First-principles data

When CDP (P21/m) (uniaxial strain ∥ [001]: -4.5%, transverse dimensions constant) is calculated with DFT-r2SCAN, the mean nearest-neighbour distance is 1.455 Å, the minimum first-shell distance around P is 1.501 Å and the maximum first-shell P–neighbour separation r_max is 1.577 Å.
We ran DFT-r2SCAN on Ge2SiN4 (Cc) ((001)-plane biaxial strain: -1.5%) and found that its effective mass of electrons is 0.31 m_0.
We ran DFT-PBE on In5GaAsP2Sb3 (Pm) and found that its cell volume per atom is 30.8 Å3/atom.
When gallium vanadate (Cmmm) (P = 10 GPa) is calculated with DFT-PBEsol, the cell volume per atom is 9.4 Å3/atom.
We ran EAM (force field) on FeCo2Ni3 (C2/m) (P = 20 GPa) and found that its cell volume per atom is 10.1 Å3/atom.
When NbSTe (R3m) is calculated with DFT-r2SCAN, the DOS within ~0.2 eV of EF is 1.077 states/eV per atom and the Fermi-surface average of vF is 1.799 10⁵ m/s.
When CaTiCo10 (P6/mmm) (-1.5% biaxial strain in the (0001) plane) is calculated with DFT-PBE (remark: doubtful), the DOS within ~0.4 eV of EF is 1.359 states/eV per atom, the spin polarisation near the Fermi level is -65.86 %, the largest atomic spin magnetic moment is 1.582 μ_B, the E(ε) − E(0) is 5.022 meV per atom and the mean biaxial stress (tension positive) is -4.335 GPa.
We ran rev-vdW-DF2 on ordered MnSe0.25Te0.75 (Pmm2) (sheared by +5.4% between the [100] and [001] axes) and found that its mean nearest-neighbour distance is 2.579 Å, its minimum first-shell distance around Te is 2.643 Å and its maximum first-shell Te–neighbour separation r_max is 2.661 Å.
We ran DFT-PBEsol on Cd4HgSe5 (I-4m2) (+1% biaxial strain in the (100) plane) and found that its cell volume per atom is 28.7 Å3/atom.
We ran rev-vdW-DF2 on CoAgO4 (Amm2) and found that its density is 6.186 g/cm3, its mean nearest-neighbour distance is 1.952 Å, its unit-cell edge length a is 4.086 Å, its cell length b is 2.868 Å, its unit-cell parameter c is 10.57 Å and its average of the 6 shortest interatomic distances from the Ag site is 2.119 Å.
When TaSnTe4 (P-6m2) (+4.5% shear strain between [11-20] and [0001]) is calculated with r2SCAN+rVV10, the calculated band-gap energy is 0.00 eV.
We ran GFN1-xTB (tight binding) on GeSi5 (Imm2) (sheared by +3.6% between the [100] and [001] axes) and found that its E(ε) − E(0) is 4.907 meV per atom and its shear stress is 1.949 GPa.
We ran DFT-r2SCAN on a sheet of NbSSe (-1.5% uniaxial strain in its plane, at right angles to a shortest lattice vector) and found that its DOS within ~0.2 eV of EF is 0.903 states/eV per atom, its E(ε) − E(0) is 1.965 meV per atom and its 2D uniaxial stress σ (positive in tension) is -1.329 N/m.
We ran DFT-PBEsol on NiCu8Sb3 (I-4m2) and found that its DOS within ~0.4 eV of EF is 0.373 states/eV per atom.
When CaCdZnSb2 (P3m1) ((0001)-plane biaxial strain: -1%) is calculated with DFT-PBEsol (remark: doubtful: the gap is so narrow that the bands may be crossed or inverted), the calculated band-gap energy is 0.08 eV.
When ordered Al0.5InGa0.5S3 (R3) is calculated with HSE06@PBE, the calculated band-gap energy is 1.88 eV.